Calculated properties

DFT-r2SCAN predicts that SnAu6Pd in I4/mmm, no. 139 (with the lattice vectors of PdAu6Ga) has a mean density of states in a window of roughly ±0.2 eV centred on EF of 0.230 states/eV per atom, a G_Hill of 36.82 GPa, a modulus of elasticity (Hill average) of 103.5 GPa, a single-crystal elastic constant C11 of 214.5 GPa, a single-crystal elastic constant C12 of 180.5 GPa and a single-crystal elastic constant C13 of 163.3 GPa.
DFT (LDA) predicts that CsCl-type ruthenium aluminide has a mean density of states in a window of roughly ±0.2 eV centred on EF of 0.755 states/eV per atom and a mean Fermi speed of 5.811 10⁵ m/s.